Task: estimate the HSE06 result for Co replacing Hf in ZrHfO4 in Cmmm (remark: this method missed its lab check on levels).
Answer: emission linewidth at 300 K for electron capture by the -1 charge state 0.70 eV

Q: What does HSE06 give for C replacing Hf in hafnon (HfSiO4)?
A: The photoluminescence linewidth at 300 K for recombination of a valence-band hole with the defect in charge state -1 is 1.20 eV.

Q: What does DD-RSH-CAM give for Pt replacing Al in Al3InP4 in P-43m (an ordered alloy)?
A: The photoluminescence linewidth at 300 K for recombination of a valence-band hole with the defect in charge state -1 is 0.27 eV.

Q: What does DD-RSH-CAM give for Sn replacing Se in Zn3MgSe4 in P-43m (an ordered alloy)?
A: The emission linewidth at 300 K for electron capture by the +1 charge state is 0.39 eV.